Relaxed structures from a DFT study of the reaction AsH2C(CH3)3(g) + Cl* → AsHC(CH3)3* + HCl(g) (exchange with a surface group; the molecule's H atom bonds to the surface group's Cl atom, and the rest of the molecule stays on the surface) at a surface In atom at the trench's edge on otherwise clean InAs(001)-β2(2×4)

They can include metastable forms and reference structures, such as a clean host or a free molecule. Learned potentials proposed many of the starting structures, and made any amorphous part.

A slab (As56ClH25In44), relaxed in r2SCAN+rVV10 with the first 56 atoms held:
126
Lattice="17.2042 0 0 0 17.2042 0 0 0 27.5" pbc="T T F"
H 0.987 0 6
H 3.314 0 6
H 7.615 0 6
H 9.589 0 6
H 11.916 0 6
H 16.217 0 6
H 3.314 4.301 6
H 5.288 4.301 6
H 7.615 4.301 6
H 11.916 4.301 6
H 13.89 4.301 6
H 16.217 4.301 6
H 0.987 8.602 6
H 3.314 8.602 6
H 7.615 8.602 6
H 9.589 8.602 6
H 11.916 8.602 6
H 16.217 8.602 6
H 3.314 12.903 6
H 5.288 12.903 6
H 7.615 12.903 6
H 11.916 12.903 6
H 13.89 12.903 6
H 16.217 12.903 6
As 2.15 0 6.994
As 6.452 0 6.994
As 10.753 0 6.994
As 15.054 0 6.994
As 2.15 4.301 6.994
As 6.452 4.301 6.994
As 10.753 4.301 6.994
As 15.054 4.301 6.994
As 2.15 8.602 6.994
As 6.452 8.602 6.994
As 10.753 8.602 6.994
As 15.054 8.602 6.994
As 2.15 12.903 6.994
As 6.452 12.903 6.994
As 10.753 12.903 6.994
As 15.054 12.903 6.994
In 2.15 2.15 8.514
In 6.452 2.15 8.514
In 10.753 2.15 8.514
In 15.054 2.15 8.514
In 2.15 6.452 8.514
In 6.452 6.452 8.514
In 10.753 6.452 8.514
In 15.054 6.452 8.514
In 2.15 10.753 8.514
In 6.452 10.753 8.514
In 10.753 10.753 8.514
In 15.054 10.753 8.514
In 2.15 15.054 8.514
In 6.452 15.054 8.514
In 10.753 15.054 8.514
In 15.054 15.054 8.514
As 12.897 2.111 9.969
As 4.324 2.174 10.025
As 0.049 2.255 9.963
As 8.619 2.261 10.025
As 8.618 6.338 10.016
As 4.326 6.422 10.03
As 12.899 10.712 9.965
As 4.324 10.788 10.024
As 8.619 10.839 10.026
As 0.049 10.855 9.963
As 8.621 14.949 10.026
As 4.326 15.027 10.03
As 12.972 6.443 10.146
As 17.192 6.416 10.13
As 12.971 15.048 10.135
As 17.194 15.019 10.127
In 8.702 0.005 11.358
In 8.711 8.576 11.361
In 4.381 0 11.469
In 16.975 0.125 11.47
In 4.371 8.608 11.453
In 16.952 8.728 11.47
In 13.331 0.075 11.555
In 13.149 4.168 11.619
In 4.415 4.294 11.628
In 13.314 8.687 11.572
In 13.175 12.784 11.588
In 4.431 12.906 11.636
In 17.113 4.228 11.697
In 8.695 4.313 11.713
In 17.131 12.834 11.692
In 8.681 12.892 11.699
As 2.092 0.012 12.843
As 6.57 -0.001 12.85
As 2.081 8.624 12.83
As 6.564 8.617 12.837
As 10.939 8.593 12.783
As 10.949 17.19 12.8
As 2.237 4.292 13.203
As 10.879 4.265 13.202
As 15.122 12.024 13.249
As 2.249 12.91 13.204
As 10.892 12.902 13.213
As 15.176 0.908 13.259
As 15.117 3.41 13.263
As 6.53 4.265 13.307
As 15.168 9.522 13.27
As 6.537 12.907 13.324
In 2.895 1.988 14.342
In 10.231 1.968 14.331
In 2.827 6.62 14.312
In 2.88 10.599 14.33
In 10.259 10.587 14.302
In 2.894 15.225 14.321
In 10.193 15.211 14.314
In 10.838 6.595 14.484
In 6.366 6.651 14.554
In 6.532 10.52 14.645
In 6.56 1.886 14.675
In 6.553 15.299 14.658
As 8.649 7.461 15.785
Cl 12.782 6.688 15.851
As 4.404 7.361 16.24
As 4.451 9.844 16.244
As 8.66 9.894 16.228
As 4.458 15.956 16.246
As 4.461 1.235 16.258
As 8.663 1.231 16.257
As 8.65 15.952 16.254
H 8.713 7.001 17.222

A slab (As57C4ClH36In44), relaxed in r2SCAN+rVV10 with the first 56 atoms held:
142
Lattice="17.2042 0 0 0 17.2042 0 0 0 27.5" pbc="T T F"
H 0.987 0 6
H 3.314 0 6
H 7.615 0 6
H 9.589 0 6
H 11.916 0 6
H 16.217 0 6
H 3.314 4.301 6
H 5.288 4.301 6
H 7.615 4.301 6
H 11.916 4.301 6
H 13.89 4.301 6
H 16.217 4.301 6
H 0.987 8.602 6
H 3.314 8.602 6
H 7.615 8.602 6
H 9.589 8.602 6
H 11.916 8.602 6
H 16.217 8.602 6
H 3.314 12.903 6
H 5.288 12.903 6
H 7.615 12.903 6
H 11.916 12.903 6
H 13.89 12.903 6
H 16.217 12.903 6
As 2.15 0 6.994
As 6.452 0 6.994
As 10.753 0 6.994
As 15.054 0 6.994
As 2.15 4.301 6.994
As 6.452 4.301 6.994
As 10.753 4.301 6.994
As 15.054 4.301 6.994
As 2.15 8.602 6.994
As 6.452 8.602 6.994
As 10.753 8.602 6.994
As 15.054 8.602 6.994
As 2.15 12.903 6.994
As 6.452 12.903 6.994
As 10.753 12.903 6.994
As 15.054 12.903 6.994
In 2.15 2.15 8.514
In 6.452 2.15 8.514
In 10.753 2.15 8.514
In 15.054 2.15 8.514
In 2.15 6.452 8.514
In 6.452 6.452 8.514
In 10.753 6.452 8.514
In 15.054 6.452 8.514
In 2.15 10.753 8.514
In 6.452 10.753 8.514
In 10.753 10.753 8.514
In 15.054 10.753 8.514
In 2.15 15.054 8.514
In 6.452 15.054 8.514
In 10.753 15.054 8.514
In 15.054 15.054 8.514
As 12.898 2.108 9.973
As 4.323 2.172 10.025
As 0.05 2.253 9.959
As 8.616 2.257 10.019
As 8.617 6.335 10.018
As 4.325 6.42 10.029
As 12.899 10.714 9.966
As 4.324 10.787 10.024
As 8.622 10.835 10.032
As 0.049 10.859 9.962
As 4.326 15.024 10.029
As 8.622 14.967 10.033
As 12.972 6.445 10.144
As 17.194 6.426 10.125
As 17.192 15.017 10.126
As 12.972 15.05 10.135
In 8.722 0.022 11.385
In 4.378 8.606 11.449
In 8.727 8.569 11.367
In 16.984 0.124 11.462
In 16.956 8.734 11.472
In 4.389 17.201 11.467
In 13.302 0.073 11.572
In 13.11 4.173 11.626
In 4.417 4.291 11.627
In 13.319 8.688 11.567
In 13.172 12.787 11.588
In 4.433 12.904 11.634
In 17.134 4.237 11.676
In 8.677 4.3 11.707
In 17.13 12.834 11.694
In 8.681 12.9 11.693
As 2.094 0.007 12.835
As 10.947 0.014 12.837
As 2.085 8.624 12.825
As 6.57 8.613 12.835
As 10.958 8.588 12.804
As 6.571 17.198 12.854
As 15.185 0.924 13.241
As 15.13 3.43 13.226
As 10.841 4.245 13.181
As 2.235 4.291 13.199
As 2.248 12.906 13.201
As 10.89 12.906 13.214
As 6.522 4.255 13.31
As 15.171 9.525 13.272
As 15.119 12.027 13.252
As 6.538 12.905 13.324
In 2.88 1.984 14.339
In 2.827 6.618 14.305
In 2.882 10.598 14.326
In 10.258 10.592 14.301
In 2.889 15.22 14.317
In 10.174 15.215 14.308
In 10.441 1.97 14.516
In 6.367 6.643 14.546
In 10.833 6.557 14.464
In 6.531 10.517 14.639
In 6.549 1.874 14.683
In 6.542 15.296 14.663
H 13.936 2.702 15.564
H 13.826 16.702 15.626
As 8.654 7.453 15.774
Cl 12.724 6.43 15.926
As 12.647 2.217 16.18
As 4.405 7.355 16.234
As 4.451 9.838 16.24
As 8.659 9.885 16.222
As 4.439 15.956 16.247
H 12.156 16.427 16.168
As 4.432 1.237 16.257
As 8.617 1.236 16.259
As 8.634 15.954 16.258
C 13.177 16.636 16.503
H 15.346 1.027 17.029
H 13.507 15.788 17.11
H 12.468 3.316 17.193
H 8.717 6.991 17.211
C 13.219 0.703 17.345
C 14.629 0.976 17.851
H 11.196 0.475 18.133
H 14.683 1.909 18.416
H 14.936 0.163 18.517
C 12.219 0.616 18.493
H 12.242 1.509 19.12
H 12.472 16.961 19.121

A slab (As57C4ClH36In44), relaxed in r2SCAN+rVV10 with the first 56 atoms held:
142
Lattice="17.2042 0 0 0 17.2042 0 0 0 27.5" pbc="T T F"
H 0.987 0 6
H 3.314 0 6
H 7.615 0 6
H 9.589 0 6
H 11.916 0 6
H 16.217 0 6
H 3.314 4.301 6
H 5.288 4.301 6
H 7.615 4.301 6
H 11.916 4.301 6
H 13.89 4.301 6
H 16.217 4.301 6
H 0.987 8.602 6
H 3.314 8.602 6
H 7.615 8.602 6
H 9.589 8.602 6
H 11.916 8.602 6
H 16.217 8.602 6
H 3.314 12.903 6
H 5.288 12.903 6
H 7.615 12.903 6
H 11.916 12.903 6
H 13.89 12.903 6
H 16.217 12.903 6
As 2.15 0 6.994
As 6.452 0 6.994
As 10.753 0 6.994
As 15.054 0 6.994
As 2.15 4.301 6.994
As 6.452 4.301 6.994
As 10.753 4.301 6.994
As 15.054 4.301 6.994
As 2.15 8.602 6.994
As 6.452 8.602 6.994
As 10.753 8.602 6.994
As 15.054 8.602 6.994
As 2.15 12.903 6.994
As 6.452 12.903 6.994
As 10.753 12.903 6.994
As 15.054 12.903 6.994
In 2.15 2.15 8.514
In 6.452 2.15 8.514
In 10.753 2.15 8.514
In 15.054 2.15 8.514
In 2.15 6.452 8.514
In 6.452 6.452 8.514
In 10.753 6.452 8.514
In 15.054 6.452 8.514
In 2.15 10.753 8.514
In 6.452 10.753 8.514
In 10.753 10.753 8.514
In 15.054 10.753 8.514
In 2.15 15.054 8.514
In 6.452 15.054 8.514
In 10.753 15.054 8.514
In 15.054 15.054 8.514
As 12.897 2.106 9.972
As 4.323 2.172 10.025
As 0.05 2.257 9.958
As 8.618 2.258 10.023
As 8.617 6.336 10.017
As 4.324 6.421 10.029
As 12.899 10.715 9.966
As 4.324 10.786 10.024
As 8.621 10.841 10.031
As 0.049 10.854 9.963
As 4.326 15.024 10.028
As 8.624 14.972 10.035
As 12.971 6.442 10.144
As 17.192 6.418 10.129
As 12.97 15.046 10.134
As 17.194 15.01 10.123
In 8.728 0.025 11.394
In 16.993 0.119 11.449
In 8.72 8.573 11.361
In 4.375 8.607 11.45
In 16.953 8.729 11.471
In 4.389 17.201 11.465
In 13.3 0.067 11.567
In 13.113 4.169 11.626
In 4.413 4.292 11.626
In 13.317 8.687 11.565
In 13.17 12.785 11.591
In 4.433 12.904 11.633
In 17.117 4.23 11.69
In 8.68 4.303 11.71
In 17.129 12.829 11.694
In 8.682 12.905 11.694
As 2.096 0.006 12.832
As 2.083 8.623 12.826
As 6.568 8.615 12.835
As 10.951 8.598 12.795
As 10.955 0.021 12.851
As 6.57 17.199 12.852
As 15.195 0.897 13.227
As 15.115 3.407 13.241
As 2.231 4.29 13.2
As 10.846 4.255 13.186
As 2.248 12.906 13.2
As 10.89 12.912 13.217
As 6.52 4.257 13.308
As 15.168 9.521 13.271
As 15.119 12.024 13.253
As 6.538 12.906 13.323
In 2.88 1.983 14.337
In 2.824 6.617 14.307
In 2.88 10.597 14.327
In 10.256 10.596 14.3
In 2.889 15.22 14.316
In 10.184 15.221 14.321
In 10.461 1.983 14.53
In 6.363 6.644 14.545
In 10.83 6.573 14.459
In 6.529 10.519 14.639
In 6.549 1.877 14.679
In 6.542 15.297 14.661
H 14.014 1.735 15.561
As 8.65 7.457 15.773
Cl 12.717 6.543 15.937
As 12.72 2.243 16.142
As 4.403 7.355 16.234
As 4.45 9.838 16.24
As 8.658 9.889 16.223
As 4.439 15.956 16.246
As 4.433 1.236 16.255
As 8.617 1.242 16.254
As 8.631 15.96 16.26
H 13.121 3.666 16.423
H 13.148 16.647 17.101
H 8.72 6.993 17.209
H 11.424 17.004 17.349
C 12.428 17.142 17.759
H 14.915 1.106 17.933
C 12.759 1.415 17.949
H 10.704 1.999 18.38
C 14.152 1.596 18.54
H 14.415 2.65 18.641
H 12.461 16.634 18.728
C 11.704 2.108 18.806
H 11.919 3.171 18.928
H 14.178 1.147 19.539
H 11.694 1.652 19.8

A slab (As57C4ClH36In44), relaxed in r2SCAN+rVV10 with the first 56 atoms held:
142
Lattice="17.2042 0 0 0 17.2042 0 0 0 27.5" pbc="T T F"
H 0.987 0 6
H 3.314 0 6
H 7.615 0 6
H 9.589 0 6
H 11.916 0 6
H 16.217 0 6
H 3.314 4.301 6
H 5.288 4.301 6
H 7.615 4.301 6
H 11.916 4.301 6
H 13.89 4.301 6
H 16.217 4.301 6
H 0.987 8.602 6
H 3.314 8.602 6
H 7.615 8.602 6
H 9.589 8.602 6
H 11.916 8.602 6
H 16.217 8.602 6
H 3.314 12.903 6
H 5.288 12.903 6
H 7.615 12.903 6
H 11.916 12.903 6
H 13.89 12.903 6
H 16.217 12.903 6
As 2.15 0 6.994
As 6.452 0 6.994
As 10.753 0 6.994
As 15.054 0 6.994
As 2.15 4.301 6.994
As 6.452 4.301 6.994
As 10.753 4.301 6.994
As 15.054 4.301 6.994
As 2.15 8.602 6.994
As 6.452 8.602 6.994
As 10.753 8.602 6.994
As 15.054 8.602 6.994
As 2.15 12.903 6.994
As 6.452 12.903 6.994
As 10.753 12.903 6.994
As 15.054 12.903 6.994
In 2.15 2.15 8.514
In 6.452 2.15 8.514
In 10.753 2.15 8.514
In 15.054 2.15 8.514
In 2.15 6.452 8.514
In 6.452 6.452 8.514
In 10.753 6.452 8.514
In 15.054 6.452 8.514
In 2.15 10.753 8.514
In 6.452 10.753 8.514
In 10.753 10.753 8.514
In 15.054 10.753 8.514
In 2.15 15.054 8.514
In 6.452 15.054 8.514
In 10.753 15.054 8.514
In 15.054 15.054 8.514
As 12.897 2.105 9.972
As 4.323 2.171 10.025
As 0.049 2.252 9.961
As 8.618 2.257 10.022
As 8.616 6.335 10.016
As 4.324 6.42 10.029
As 12.899 10.714 9.965
As 4.324 10.785 10.025
As 8.621 10.843 10.029
As 0.049 10.856 9.963
As 4.326 15.022 10.028
As 8.623 14.969 10.034
As 12.972 6.443 10.144
As 17.193 6.423 10.126
As 17.193 15.018 10.127
As 12.971 15.05 10.135
In 8.724 0.022 11.389
In 8.718 8.574 11.356
In 16.976 0.124 11.468
In 4.375 8.605 11.452
In 16.955 8.731 11.473
In 4.386 17.199 11.466
In 13.311 0.072 11.571
In 13.114 4.17 11.623
In 4.412 4.291 11.626
In 13.322 8.687 11.564
In 13.173 12.786 11.587
In 4.433 12.902 11.635
In 17.124 4.234 11.682
In 8.678 4.302 11.707
In 17.13 12.833 11.693
In 8.683 12.904 11.695
As 2.093 0.005 12.834
As 10.955 0.011 12.839
As 2.084 8.622 12.83
As 6.57 8.612 12.835
As 10.95 8.601 12.784
As 6.57 17.193 12.85
As 15.121 3.421 13.236
As 10.842 4.244 13.181
As 2.232 4.289 13.201
As 2.249 12.905 13.202
As 10.893 12.912 13.215
As 15.179 0.918 13.256
As 6.52 4.256 13.305
As 15.17 9.523 13.271
As 15.12 12.025 13.251
As 6.539 12.903 13.324
In 2.88 1.981 14.338
In 2.832 6.615 14.306
In 2.885 10.597 14.327
In 10.262 10.596 14.296
In 2.891 15.22 14.318
In 10.189 15.22 14.324
In 10.843 6.569 14.434
In 10.453 1.965 14.515
In 6.375 6.641 14.545
In 6.537 10.515 14.64
In 6.544 1.875 14.672
In 6.546 15.294 14.662
H 13.503 3.558 15.729
Cl 12.809 6.553 15.822
As 8.67 7.448 15.769
As 8.613 1.239 16.245
As 12.658 2.393 16.168
As 4.413 7.353 16.233
As 4.457 9.837 16.24
As 8.669 9.881 16.221
As 4.444 15.955 16.246
As 4.436 1.236 16.255
H 13.746 1.36 16.309
As 8.636 15.96 16.261
H 8.738 6.983 17.206
H 10.236 3.462 17.639
H 11.429 4.785 17.552
C 12.283 2.848 18.07
C 11.149 3.871 18.08
H 13.845 4.356 18.184
H 10.979 1.116 18.308
H 14.381 2.731 18.653
C 13.547 3.435 18.687
H 12.669 0.821 18.771
C 11.865 1.56 18.77
H 10.923 4.138 19.117
H 13.353 3.672 19.739
H 11.615 1.784 19.811

A slab (As57C4H35In44), relaxed in r2SCAN+rVV10 with the first 56 atoms held:
140
Lattice="17.2042 0 0 0 17.2042 0 0 0 27.5" pbc="T T F"
H 0.987 0 6
H 3.314 0 6
H 7.615 0 6
H 9.589 0 6
H 11.916 0 6
H 16.217 0 6
H 3.314 4.301 6
H 5.288 4.301 6
H 7.615 4.301 6
H 11.916 4.301 6
H 13.89 4.301 6
H 16.217 4.301 6
H 0.987 8.602 6
H 3.314 8.602 6
H 7.615 8.602 6
H 9.589 8.602 6
H 11.916 8.602 6
H 16.217 8.602 6
H 3.314 12.903 6
H 5.288 12.903 6
H 7.615 12.903 6
H 11.916 12.903 6
H 13.89 12.903 6
H 16.217 12.903 6
As 2.15 0 6.994
As 6.452 0 6.994
As 10.753 0 6.994
As 15.054 0 6.994
As 2.15 4.301 6.994
As 6.452 4.301 6.994
As 10.753 4.301 6.994
As 15.054 4.301 6.994
As 2.15 8.602 6.994
As 6.452 8.602 6.994
As 10.753 8.602 6.994
As 15.054 8.602 6.994
As 2.15 12.903 6.994
As 6.452 12.903 6.994
As 10.753 12.903 6.994
As 15.054 12.903 6.994
In 2.15 2.15 8.514
In 6.452 2.15 8.514
In 10.753 2.15 8.514
In 15.054 2.15 8.514
In 2.15 6.452 8.514
In 6.452 6.452 8.514
In 10.753 6.452 8.514
In 15.054 6.452 8.514
In 2.15 10.753 8.514
In 6.452 10.753 8.514
In 10.753 10.753 8.514
In 15.054 10.753 8.514
In 2.15 15.054 8.514
In 6.452 15.054 8.514
In 10.753 15.054 8.514
In 15.054 15.054 8.514
As 12.895 2.087 9.978
As 0.05 2.246 9.953
As 4.324 2.166 10.023
As 8.618 2.249 10.022
As 8.623 6.315 10.032
As 4.326 6.412 10.031
As 12.899 10.721 9.961
As 4.324 10.781 10.024
As 0.048 10.861 9.961
As 8.62 10.868 10.026
As 4.325 15.024 10.026
As 8.623 14.998 10.04
As 12.968 6.427 10.139
As 17.194 6.418 10.123
As 17.192 15.016 10.123
As 12.97 15.061 10.141
In 8.692 8.588 11.314
In 8.739 0.04 11.438
In 4.378 8.599 11.446
In 16.958 0.121 11.461
In 13.366 8.675 11.514
In 16.974 8.729 11.458
In 4.384 17.198 11.472
In 13.254 0.068 11.626
In 13.115 4.155 11.624
In 4.422 4.28 11.628
In 13.168 12.795 11.584
In 4.425 12.903 11.628
In 17.118 4.225 11.672
In 8.707 4.263 11.734
In 17.127 12.836 11.692
In 8.677 12.933 11.695
As 10.968 8.68 12.74
As 2.081 0.009 12.819
As 2.086 8.625 12.826
As 6.572 8.596 12.839
As 10.924 0.107 12.919
As 6.558 17.182 12.86
As 15.126 3.429 13.236
As 2.231 4.277 13.187
As 15.115 12.02 13.247
As 2.242 12.911 13.196
As 10.892 12.939 13.204
As 15.181 0.918 13.253
As 10.877 4.124 13.262
As 6.529 4.218 13.316
As 15.175 9.518 13.251
As 6.526 12.902 13.318
In 10.484 6.537 14.084
In 2.865 1.972 14.345
In 2.805 6.603 14.294
In 2.875 10.607 14.321
In 10.233 10.646 14.289
In 2.868 15.232 14.316
In 10.169 15.252 14.323
In 6.309 6.604 14.521
In 6.516 10.518 14.625
In 6.567 1.832 14.717
In 6.515 15.284 14.679
In 10.692 1.871 14.926
H 13.725 2.171 15.351
H 13.412 16.727 15.552
As 8.616 7.472 15.746
As 4.384 7.35 16.225
As 4.446 9.831 16.231
As 8.658 9.889 16.211
H 11.769 16.571 16.217
As 4.409 1.232 16.264
As 8.56 1.152 16.338
As 8.589 15.879 16.284
As 4.405 15.952 16.255
As 12.739 2.424 16.48
C 12.831 16.652 16.474
H 15.2 0.704 16.986
H 13.113 15.723 16.987
H 8.866 6.942 17.138
C 13.062 0.644 17.39
C 14.521 0.666 17.841
H 11.078 0.577 18.288
H 14.744 16.959 18.409
H 14.732 1.522 18.485
C 12.128 0.574 18.593
H 12.309 16.854 19.153
H 12.285 1.414 19.273
